HfMnF6 [Fm-3m, cubic] by HSE06 -> calculated band gap 6.19 eV
NiVSe4 [P2/m] by r²SCAN+rVV10 -> quadrupole coupling size (V) 4.98 MHz, highest NQR line (V) 1.05 MHz
Ra2PtCmO6 [Fm-3m, cubic] by r2SCAN -> highest NQR line (O) 1.98 MHz
AgSeO4 [P-1, triclinic] by HSE06 -> calculated band gap 2.08 eV
SrYbI4 [P2/m] by r²SCAN+rVV10 shifted to the HSE06 gap -> onset of direct absorption at 1 per μm 3.10 eV, calculated onset above band gap 0.04 eV, onset of direct absorption at 10 per μm 7.00 eV, direct absorption at 589 nm 0.00 per μm, efficiency of an ideal solar cell 0.5 μm thick by direct absorption 3.5 %
ZnPtY [Pnma, orthorhombic] by r2SCAN -> resistivity times mean free path along worst axis 40.4 ×10⁻¹⁶ Ω m²
In4RhCoSr2 [Amm2, orthorhombic] by r2SCAN -> site moments (Co) 1.67 μB, site moments (Rh) -0.06 μB
ferrous hydrazinium sulfate [P-1, triclinic] by r²SCAN+U+rVV10 -> elastic constant (C11) 107 GPa, elastic constant (C12) 39.1 GPa, elastic constant (C13) 28.2 GPa, elastic constant (C22) 62.4 GPa, elastic constant (C23) 21.0 GPa, elastic constant (C33) 84.0 GPa
SrAl2O7B2 [R-3c, rhombohedral] by r2SCAN -> distance to the next valence band 0.00 eV
C7H4Cl4FGaO [P21/m] by r²SCAN+rVV10 -> hole mass (along b) 2.1 m_e, hole mass (at 2° from c) 6.0 m_e
C14 Al2Hf by r2SCAN -> resistivity times mean free path along worst axis 41.0 ×10⁻¹⁶ Ω m²
CdPd2Zr [Fm-3m, cubic] by r2SCAN -> nearest neighbours (Pd–Cd) 2.84 Å, nearest neighbours (Zr–Pd) 2.84 Å